DFT results

At the r²SCAN+rVV10 level, the (11-20)-oriented 180° domain wall in GaN with the wurtzite structure ({11-20} inversion domain boundary, biaxially strained by +5% in the plane normal to [0001]) shows a d_mean(Ga) inside a domain of 1.995 angstrom, a mean Ga bond length at the domain wall of 1.993 angstrom and a Ga mean bond length (moving domain wall, transition state) of 2.007 angstrom.